First-principles data

| crystal | method | remark | result |
|---|---|---|---|
| SiClCH3/TiSi2(021) adsorption system (C49 phase, Si outermost layer, axes ordered a < c < b) | rev-vdW-DF2 | - | shortest silicon-silicon bond from adsorbate to surface 2.41 angstrom; d_C–H of the adsorbed species 1.10 angstrom; d_C–Si of the adsorbed species 1.88 angstrom; d_Si–Cl of the adsorbed species 2.12 angstrom |
| SiFI surface species on an MoSi2(112) slab (tetragonal, Si-terminated) | rev-vdW-DF2 | some starts fell apart, so it may be short-lived | shortest silicon-silicon bond from adsorbate to surface 2.28 angstrom; shortest adsorbate-to-substrate Si–Mo bond distance 2.51 angstrom; d_F–Si of the adsorbed species 1.62 angstrom; d_Si–I of the adsorbed species 2.50 angstrom |